Simulation summary

Calculations on a (102) slab of Sr2Ba2AsPH2 (P2_1) with r²SCAN+rVV10 yield a surface energy γ of 0.56 J m-2.

Calculations on NiMg4O5 (P-3m1) (temperature: 300) with r²SCAN+U yield a 4-phonon to total scattering rate ratio τ_4ph⁻¹/τ_tot⁻¹ for heat-carrying modes (phonon BTE, r2SCAN+U, 300 K) of 8.7 %, a phonon mean free path at 50% cumulative lattice thermal conductivity at room temperature (BTE, r2SCAN+U) of 22.4 nm and a relative increase in r²SCAN+U κph at room temperature with isotope scattering switched off of 9.9 %.

With r²SCAN, we obtain for Zn3Au2 (I4/mmm) a shear modulus G of 20 GPa and an E-modulus of 58 GPa.

Calculations on a (001) slab of Mn4N3 (I4/mmm) with r²SCAN yield a surface energy γ of 1.12 J m-2.

Calculations on a (2-1-13) slab of HfGeBr6 (R3) with r²SCAN yield a surface energy γ of 0.09 J m-2.

Calculations on NiFeB2 (P2_1/m) with r²SCAN yield a max. atomic moment of 1.58 μ_B, a μ_0M_s of 0.00 T, a magnitude of the spin polarization at the Fermi level of 0.00 % and a magnetic energy difference ΔE = E_other − EFM (lowest-energy other order) of -58 meV per magnetic atom.

With r²SCAN+rVV10, we obtain for Be4GeTe5 (P3m1) a density ρ of 5.27 g/cm3, a ΔE vs. competing phases of 42 meV/atom and an E_coh of 3.55 eV/atom.

Calculations on a (112) slab of VAg3O4 (I-42m) with r²SCAN yield a surface energy γ of 0.41 J m-2.

With G0W0@r²SCAN, we obtain for AlRe2W (Fm-3m) a G0W0 quasiparticle lifetime of electrons 2 eV above the Fermi level of 10.5 fs, an inelastic mean free path (IMFP) of 2 eV electrons from G₀W₀ of 4.3 nm, an inelastic mean free path (IMFP) of 5 eV electrons from G₀W₀ of 2.2 nm, a G0W0 hole lifetime at 2 eV of 7.0 fs and a hole λ_inel (2 eV, G₀W₀) of 2.3 nm.

Calculations on Be3LiB4N (P-6m2) with r²SCAN yield a magnetic moment of 0.00 Bohr magnetons per atom.

With r²SCAN, of the electrons alone, at long wavelengths, we obtain for Zr3SeS5 (Pnma) a Δn of 0.779 and a refraction index of 2.971.

With RPBE, we obtain for ULi3F6 (Cmcm) (compare: mixture) a volume V from the Hammer–Hansen–Nørskov functional (RPBE) of 11.77 A^3/atom, a RPBE enthalpy of formation ΔHf at 0 K of -3.009 eV/atom and a maximum atomic moment m_max at the RPBE level of 2.51 μ_B.